DFT results

At the r2SCAN+rVV10 level, Sr2TiSnO6 (Fm-3m) (remark: doubtful) shows a hole mass (harmonic mean over directions) of 1.108 m_e.
At the r2SCAN+D3(BJ) level, C14H12Cl6Si2 (P-1) (+1.5% biaxial strain in the (001) plane) (remark: doubtful) shows a hole mass (harmonic mean over directions) of 5.344 m_e.
According to r2SCAN, HgAlInS₂Te₂ (C2) has a hole mass (harmonic mean over directions) of 0.344 m_e.
According to MS-B86bl, the sodium thallium zinc phosphide NaTlZn₂P₂ (P3̄m1) has a hole mass (harmonic mean over directions) of 0.209 m_e.
According to rVV10, CH3Cl (P21/c) (at 2 GPa) (remark: doubtful) has a hole mass (harmonic mean over directions) of 2.328 m_e.
At the HLE16 level, HgBe₂Zn₂STe₄ (P1) shows a hole mass (harmonic mean over directions) of 0.466 m_e.
At the r2SCAN level, Al₃Si₅N₉O (Pbcm) shows a hole mass (harmonic mean over directions) of 1.308 m_e.
According to GLLB-SC, BaNa₂GeSSe₃ (Cm) ((001) biaxial strain, ε = +2%) has a hole mass (harmonic mean over directions) of 1.209 m_e.
At the MS-B86bl level, ReO3-type tungsten trioxide (under 10 GPa pressure) (remark: doubtful) shows a hole mass (harmonic mean over directions) of 1.646 m_e.
According to PBEsol, zinc antimonate (C2/m) (under 5 GPa pressure) has a hole mass (harmonic mean over directions) of 1.294 m_e.
According to LDA, the rubidium gold arsenide RbAu₂As (Cmcm) has a hole mass (harmonic mean over directions) of 0.512 m_e.
According to PBEsol, zinc metagermanate ilmenite has a hole mass (harmonic mean over directions) of 2.109 m_e.
At the r2SCAN level, ZnAl₄As₄Se (R3m) shows a hole mass (harmonic mean over directions) of 0.335 m_e, a shear modulus (Hill average) of 41.73 GPa, a Young's modulus (Hill average) of 105.2 GPa, an elastic constant C11 of 137.2 GPa and an elastic constant C12 of 45.51 GPa.
At the LDA level, ordered NbReS₃.₅Te₀.₅ (Pm) shows a hole mass (harmonic mean over directions) of 1.011 m_e.
According to TASK, BaCaNH (P6₃mc) (uniaxial strain ∥ [0001]: +1.2%) (remark: doubtful) has a hole mass (harmonic mean over directions) of 2.018 m_e.
According to vdW-DF-cx, C₆H₂₂Br₄N₂Sn (P1̄) (under 1 GPa pressure) has a hole mass (harmonic mean over directions) of 2.291 m_e.